First-principles data

Within DFT (PBE), LiYTe2 (P3m1) is found to have a volume per atom of 31.7 Å^3/atom.
Within r2SCAN meta-GGA, LiScCu2Sb2 (P-3m1) is found to have a crystal density of 6.41 g/cm3, an energy above the convex hull of competing phases of 41 meV per atom, an E_coh per atom of 3.59 eV/atom and a DOS at EF of 0.11 per eV per atom.
RbPdF3 (Pm-3m) was studied in r²SCAN linear response, where its magnon bandwidth from linear-response theory equals 369 meV, its Weiss temperature from linear-response exchange parameters equals -1010 K and its spin-wave velocity vsw from linear-response theory equals 139.8 km/s.
Na4OBr2 (I4/mmm) was studied in DFT (PBE), where its G-modulus equals 14.4 GPa and its elastic modulus (E) equals 36 GPa.
Within r²SCAN+U+rVV10, Ca3Fe2O5Cl2 (I4/mmm) is found to have a site magnetic moment (max.) of 3.76 μ_B, a magnetisation μ0M of 0.00 T and a ferromagnetic stabilization energy relative to the lowest competing magnetic order of -328 meV per magnetic atom.
Within HSE06 hybrid DFT, La4O4Se3 (Amm2) is found to have a net magnetic moment μ of 0.00 μ_B/atom.
Within PBEsol+U+V (U and V by linear response), AlCrO3 (R-3) (element: Cr) is found to have a PBEsol+U+V max. site moment of 2.47 μ_B.
Within r²SCAN+U, Li4Cr3F12 (C2) (remark: the magnetic order is undecided) is found to have a site magnetic moment (max.) of 3.15 μ_B, a magnetisation μ0M of 0.60 T and a ferromagnetic stabilization energy relative to the lowest competing magnetic order of 0.0 meV per magnetic atom.